First-principles data

According to r2SCAN meta-GGA, Sn₂Pb₃SeTe₄ in #107 has a theoretical direct gap Eg,dir of 0.204 eV.

At the HSE06@PBE level, zinc-blende SiGe (110) (H-terminated 6.0 Å slab) shows a theoretical direct gap Eg,dir of 2.171 eV.

According to GGA-PBEsol, GaScN₂ (112̄0) in #156 (thickness t = 5.0 Å) has a theoretical direct gap Eg,dir of 1.652 eV.

According to GGA-PBEsol, cadmium metagermanate (112̄0) in #167 (thickness t = 10.6 Å) (remark: doubtful: the cells may differ in a second way, such as a distortion that only some of them made, so their differences needn't come from the stated change) has a theoretical direct gap Eg,dir of 1.076 eV.